At the DD-PBE0 level, interstitial N2 in amorphous In-Zn-O (In:Zn = 5:1) (mean over sites beside voids) (remark: a learned potential made the glass; not checked against measurements; a lower hop is often missed; one hop doesn't show how mobile it is) shows a minimum activation energy for a single N2 diffusion jump in the 0 charge state of 1.76 eV.
At the HISS level, one Cl atom replacing one O atom in amorphous In-Zn oxide (In:Zn atomic ratio 1:1) (average over sites) (remark: a learned potential made the glass; not checked against measurements; a lower hop is often missed; one hop doesn't show how mobile it is) shows a lowest E_m for one Cl hop, q = +1 of 2.21 eV.
At the r2SCAN level, H_i in a-In-W-Zn-O (In:W:Zn = 3:1:2) (average over sites) (remark: a learned potential made the glass; not checked against measurements; in r2SCAN it would probably ionise first at some sites) shows a lowest E_m for one H jump from metal to metal, charge -1 of 0.89 eV.
At the HISS level, the V_O+H complex in a-InSnO with In:Sn = 1:1 (average over sites) (remark: a learned potential made the glass; not checked against measurements) shows a lowest elementary-step barrier for H leaving a metal to become a hydroxyl, charge +1 of 1.03 eV.
At the HISS level, interstitial H in amorphous SnO2 (mean over sites) (remark: a learned potential made the glass; not checked against measurements; only 6 of 18 sites gave a value; in r2SCAN it would probably ionise first at some sites) shows a lowest E_m for one H jump from metal to metal, charge -1 of 0.89 eV.
At the HISS level, H_i defect in amorphous In-Hf oxide, cation ratio In:Hf = 5:1 (average over sites) (remark: a learned potential made the glass; not checked against measurements; only 7 of 18 sites gave a value; in r2SCAN it would probably ionise first at some sites; a larger cell would probably lower r2SCAN's barrier at some sites) shows a lowest elementary-step barrier for H leaving a metal to become a hydroxyl, charge -1 of 1.07 eV.
According to DD-PBE0, interstitial O in amorphous InGaZnO4 of low density (5.24 g/cm³) (mean over sites) (remark: a learned potential made the glass; not checked against measurements; it may sooner change its charge at most sites; a lower hop is often missed) has a lowest single-hop barrier (charge 0, the O-O bond passes to another pair of O) of 1.59 eV.
At the HISS level, an interstitial N2 molecule in amorphous In-Zn oxide (In:Zn = 1:5) (mean over sites beside voids) (remark: a learned potential made the glass; not checked against measurements; a lower hop is often missed; one hop doesn't show how mobile it is) shows a minimum activation energy for a single N2 diffusion jump in the 0 charge state of 1.59 eV.